Formula & Symmetry & System & Method & Remark & DOS within ~0.4 eV of E$_F$ [states/eV per atom] \\
\hline
Co$_2$AgCu$_2$Al$_5$ & Cm, #8 & - & vdW-DF-cx & doubtful: the average over energy may be far from the value at the Fermi level itself, and can even change the other way & 0.403 \\
Mg$_2$AgGeTe$_4$ & I$\bar{4}$2m, #121 & $\mathrm{Sb_{Ge}}$, 1 of 5 replaced & DFT-LDA & - & 0.271 \\
W$_4$Ge$_3$Si$_5$ & Amm2, #38 & $\mathrm{Bi_{Si}}$ (next to 3 Ge, 2 Si and 5 W), 1 of 15 replaced & r2SCAN meta-GGA & - & 0.164 \\
Ti$_2$Ni$_9$Sb & P4/mmm, #123 & $\mathrm{Si_{Sb}}$, 1 of 4 replaced & HSE06 hybrid DFT & - & 0.252 \\